Q: What does DFT (r2SCAN) give for chalcopyrite BeSiAs$_{2}$ (space group I$\bar{4}$2d)?
A: The effective hole mass m$_{h}$* along the direction of largest mass is 0.36 m_0, the energy separation between the highest and second-highest valence bands at the VBM k-point is 0.02 eV, the minimum energy spacing between the highest and second-highest valence bands near the band edge is 0.00 eV and the depth of the highest opposite-spin valence state below the valence band maximum is 0.00 eV.

Task: estimate the r2SCAN+U result for neodymium ferrite (space group Pnma).
Answer: effective hole mass m$_{h}$* along the direction of largest mass 2.01 m_0, energy separation between the highest and second-highest valence bands at the VBM k-point 0.02 eV, minimum energy spacing between the highest and second-highest valence bands near the band edge 0.00 eV and depth of the highest opposite-spin valence state below the valence band maximum 0.00 eV

Task: estimate the r2SCAN+rVV10 result for Mg$_{4}$VO$_{5}$ (space group C2/m) (remark: or more).
Answer: effective hole mass m$_{h}$* along the direction of largest mass 50 m_0